Within PBEsol + Boltzmann transport with a constant mean free path, intermetallic Pt$_2$ZrIn (Fm$\bar{3}$m) (r2SCAN-relaxed structure) (remark: the same calculation in r2SCAN missed its lab check; the lattice has imaginary phonons at 295 K in one or more functionals) is found to have an ordinary weak-field Hall coefficient at 295 K (negative if electron-like) of 0.053 ×10⁻¹⁰ m³/C. Within LAK + Boltzmann transport with a constant mean free path, LuIr$_3$B$_2$ (lutetium iridium boride) (P6/mmm) (r2SCAN-relaxed structure) (remark: the same calculation in r2SCAN missed its lab check; the mean Hall coefficient's sign depends on the scattering that is assumed; so anisotropic that a polycrystal's value can lie far from the mean) is found to have an ordinary weak-field Hall coefficient at 295 K (negative if electron-like) (field along a) of 2.16 ×10⁻¹⁰ m³/C, an ordinary weak-field Hall coefficient at 295 K (negative if electron-like) (field along c) of -4.27 ×10⁻¹⁰ m³/C and an ordinary weak-field Hall coefficient at 295 K (negative if electron-like) (averaged over directions) of 0.019 ×10⁻¹⁰ m³/C. Within r2SCAN + Boltzmann transport with a constant relaxation time, BaPd2Bi2 (P21/m) (r2SCAN structure, axes b < a < c) (remark: this method missed its lab check on Hall coefficients for a constant mean free path; without dispersion, so weakly bound layers or chains may lie too far apart; so anisotropic that a polycrystal's value can lie far from the mean) is found to have an ordinary weak-field Hall coefficient at 295 K (negative if electron-like) (averaged over directions) of 3.53 ×10⁻¹⁰ m³/C. Li2MgPb (Fm-3m) (r2SCAN structure) was studied in LAK + Boltzmann transport with a constant mean free path (remark: the same calculation in r2SCAN missed its lab check; the mean Hall coefficient's sign depends on the scattering that is assumed), where its ordinary weak-field Hall coefficient at 295 K (negative if electron-like) equals 0.603 ×10⁻¹⁰ m³/C. Within PBEsol + Boltzmann transport with a constant mean free path, Pd$_3$S (palladium sulfide) (Cmcm) (structure optimized with r2SCAN, axes chosen so that a > c > b) (remark: the same calculation in r2SCAN missed its lab check; the mean Hall coefficient's sign depends on the scattering that is assumed; so anisotropic that a polycrystal's value can lie far from the mean) is found to have an ordinary weak-field Hall coefficient at 295 K (negative if electron-like) (field along a) of -2.48 ×10⁻¹⁰ m³/C, an ordinary weak-field Hall coefficient at 295 K (negative if electron-like) (field along b) of 7.87 ×10⁻¹⁰ m³/C, an ordinary weak-field Hall coefficient at 295 K (negative if electron-like) (field along c) of 4.02 ×10⁻¹⁰ m³/C and an ordinary weak-field Hall coefficient at 295 K (negative if electron-like) (averaged over directions) of 3.14 ×10⁻¹⁰ m³/C. β1-trinickel silicide (r2SCAN-relaxed structure) was studied in r2SCAN + Boltzmann transport with a constant relaxation time (remark: this method missed its lab check on Hall coefficients for a constant mean free path; the mean Hall coefficient's sign depends on the scattering that is assumed), where its ordinary weak-field Hall coefficient at 295 K (negative if electron-like) equals -7.27 ×10⁻¹⁰ m³/C. ZrCuGe (zirconium copper germanide) (Pnma) (r²SCAN meta-GGA geometry, axes labelled c, a, b from longest to shortest) was studied in LAK + Boltzmann transport with a constant relaxation time (remark: the same calculation in r2SCAN missed its lab check on Hall coefficients for a constant mean free path), where its ordinary weak-field Hall coefficient at 295 K (negative if electron-like) (field along a) equals 4.73 ×10⁻¹⁰ m³/C, its ordinary weak-field Hall coefficient at 295 K (negative if electron-like) (field along b) equals 3.66 ×10⁻¹⁰ m³/C, its ordinary weak-field Hall coefficient at 295 K (negative if electron-like) (field along c) equals 2.85 ×10⁻¹⁰ m³/C and its ordinary weak-field Hall coefficient at 295 K (negative if electron-like) (averaged over directions) equals 3.75 ×10⁻¹⁰ m³/C. intermetallic Ca$_2$MgPd$_2$ (Immm) (r2SCAN-optimized geometry with lattice parameters a < b < c) was studied in r2SCAN+SOC + Boltzmann transport with a constant relaxation time (remark: the same calculation in r2SCAN missed its lab check on Hall coefficients for a constant mean free path; the mean Hall coefficient's sign depends on the scattering that is assumed), where its ordinary weak-field Hall coefficient at 295 K (negative if electron-like) (field along a) equals 0.052 ×10⁻¹⁰ m³/C, its ordinary weak-field Hall coefficient at 295 K (negative if electron-like) (field along b) equals -0.712 ×10⁻¹⁰ m³/C, its ordinary weak-field Hall coefficient at 295 K (negative if electron-like) (field along c) equals 0.058 ×10⁻¹⁰ m³/C and its ordinary weak-field Hall coefficient at 295 K (negative if electron-like) (averaged over directions) equals -0.201 ×10⁻¹⁰ m³/C. Within HSE06 + Boltzmann transport with a constant relaxation time, alpha-gold monoselenide (structure optimized with r2SCAN, axes chosen so that a > c > b) (remark: the same calculation in r2SCAN missed its lab check on Hall coefficients for a constant mean free path; without dispersion, so weakly bound layers or chains may lie too far apart; its Fermi surface is small, so slight doping could change this greatly; a component's sign depends on the scattering that is assumed; so anisotropic that a polycrystal's value can lie far from the mean; numerically unsure, as it hardly conducts in one direction) is found to have an ordinary weak-field Hall coefficient at 295 K (negative if electron-like) (averaged over directions) of -19.6 ×10⁻¹⁰ m³/C. Within HSE06 + Boltzmann transport with a constant relaxation time, L12 ZrRh3 (Pm-3m) (r2SCAN structure) (remark: the same calculation in r2SCAN missed its lab check on Hall coefficients for a constant mean free path) is found to have an ordinary weak-field Hall coefficient at 295 K (negative if electron-like) of 1.97 ×10⁻¹⁰ m³/C. Within r2SCAN + Boltzmann transport with a constant relaxation time, ScNi4Sn (F-43m) (r2SCAN structure) (remark: this method missed its lab check on Hall coefficients for a constant mean free path) is found to have an ordinary weak-field Hall coefficient at 295 K (negative if electron-like) of 2.33 ×10⁻¹⁰ m³/C. NiSi$_2$ (nickel disilicide) (Fm$\bar{3}$m) (r2SCAN-relaxed structure) was studied in LAK + Boltzmann transport with a constant relaxation time (remark: the same calculation in r2SCAN missed its lab check on Hall coefficients for a constant mean free path; the mean Hall coefficient's sign depends on the scattering that is assumed), where its ordinary weak-field Hall coefficient at 295 K (negative if electron-like) equals 4.16 ×10⁻¹⁰ m³/C.